Computed values

Formula; Space group; System; Method; Remark; Result
Al3Ga2N6Sb; No. 8; -; GGA-PBEsol; doubtful: the cells may differ in a second way, such as a distortion that only some of them made, so their differences needn't come from the stated change; average distance from the Sb site to its 4 nearest neighbors 2.222 Å
VPt2S6; C2/m; -; r2SCAN+rVV10; -; average volume per atom 18.4 Å³ per atom
Bi2BrICl4; -; sheet, +1.5% biaxial strain in its plane; HSE06@PBE; -; calculated bandgap energy 3.83 eV
Br2CsK; No. 164; (0001) plane strained biaxially by +1.5%; PET-OMat-S (machine-learned potential); -; average volume per atom 44.7 Å³ per atom
InO6Sc3; No. 8; (010) plane strained biaxially by +2.4%; GGA-PBEsol; -; calculated bandgap energy 3.17 eV
ferberite (iron(II) tungstate); -; -; r2SCAN+rVV10; -; net spin moment 0.67 μ_B/atom
Cu2IrTi; No. 216; -; GGA-PBEsol; -; formation energy -0.26 eV atom⁻¹
NaCl-type tin monotelluride; -; +2.4% [110] uniaxial strain, lateral dimensions fixed; GGA-PBEsol; -; "total energy per atom referenced to zero strain 4.580 meV/atom; uniaxial stress (tension positive) 1.885 GPa"